Formula & Space group & Method & Result \\
\hline
Rh₆Ga₅Sn & Cmmm, orthorhombic & DFT (r2SCAN) & plasma energy ħω_p 5.52 eV; Fermi velocity v_F (rms) 7.33 ×10⁵ m/s; ρ_0 × λ 12.8 ×10⁻¹⁶ Ω m²; lowest plasma frequency ω_p 4.72 eV; Drude plasma energy (maximum over directions) 6.78 eV; ρ × λ (best axis) 8.20 ×10⁻¹⁶ Ω m² \\
Mg3Ir2PdIn3 & P-62m & DFT (r2SCAN) & shear modulus 43.0 GPa; Young's modulus 114 GPa; Poisson's ratio σ 0.33; density ρ 9.33 g/cm³; bulk modulus (K) 106 GPa; elastic anisotropy (universal index) 0.13 \\
Au4InSb3 & Cmmm & DFT (r2SCAN) & C44 5.2 GPa; C55 63.8 GPa; C66 7.3 GPa \\
Sr₂Rh₃PtGa₄ & P4̄m2, tetragonal & DFT (r2SCAN) & minimum rhodium–gallium bond distance d_min 2.51 angstrom; minimum platinum–gallium bond distance d_min 2.52 angstrom; minimum strontium–gallium bond distance d_min 3.28 angstrom \\
Sc₆Cu₅Ga & Cmmm, orthorhombic & DFT (r2SCAN) & L* value 68; CIE a* 4; CIELAB b* 4; CIELAB chroma C* 6 \\
C₂₈H₂₈N₂O₄ & P1̄, triclinic & r2SCAN+rVV10 & N 2p electron count per atom (filled states) 3.2; occupied N 2p band center relative to the valence band maximum -4.68 eV \\
C₁₈H₈BrClF₂O₃ & P1̄, triclinic & r2SCAN+rVV10 & conduction-band density-of-states effective mass 3.0 m_e; effective DOS N_c (T = 300 K) 1.3e+20 cm^-3; energy difference between the first and second conduction bands 0.15 eV; hole mass 14 m_e; hole DOS mass m_dh 9.5 m_e; effective density of states in the valence band at 300 K 7.3e+20 cm^-3 \\
Ga₄Bi₃As & R3m, rhombohedral & r2SCAN+rVV10 & reflectance at 450 nm 39 %; reflectance at 550 nm 41 %; reflectance at 633 nm 42 %; reflectance at 650 nm 43 % \\